First-principles data

* Ti2VC2Si (P3m1): HSE06 formation enthalpy -0.9 eV/atom
* BaCaTe2 (barium calcium telluride) (P4/mmm): PET-OMAD-S+D3(BJ) (machine-learned potential) formation enthalpy -1.6 eV/atom
* Sr2CuNi2 (Immm): BEEF-vdW formation enthalpy -0.1 eV/atom
* intermetallic V5Fe3 (Cmmm): r²SCAN (remark: doubtful) formation enthalpy -0.1 eV/atom
* intermetallic Nb2TiMo (F-43m): HSE06 (remark: doubtful: it includes the strain energy of another functional's geometry) formation enthalpy 0.0 eV/atom
* InGa2AlSb4 (indium gallium aluminum antimonide) (R3m): SevenNet-0 (machine-learned potential) formation enthalpy -0.1 eV/atom
* YCu2As2 (yttrium copper arsenide) (P-3m1): optB88-vdW formation enthalpy -0.6 eV/atom
* intermetallic AgPdIn2Bi2 (F222): HSE06 formation enthalpy -0.2 eV/atom
* Sr2Fe2OS2Cl2 (I4/mmm): HSE06 formation enthalpy -1.8 eV/atom
* Cs2SrCdBr6 (Fm-3m): PET-MAD-S 1.6 (machine-learned potential) formation enthalpy -2.0 eV/atom
* Ca3SnTe4 (Pm-3m): PBEsol formation enthalpy -1.3 eV/atom
* K3AgTe (potassium silver telluride) (P6_3/m): r²SCAN formation enthalpy -0.7 eV/atom
* gallium telluride (Fmm2): optPBE-vdW formation enthalpy -0.4 eV/atom [experiment: GaTe (C2/m): formation enthalpy = -78 kJ/mol (298 K, calorimetry)]
* InGa5As6 (P31m): PET-OMat-S (machine-learned potential) formation enthalpy -0.3 eV/atom
* intermetallic V10CrMo (C2/m): MACE-MPA-0 (machine-learned potential) formation enthalpy 0.0 eV/atom
* ZrTiO2 (zirconium titanium oxide) (P321): r²SCAN formation enthalpy -2.8 eV/atom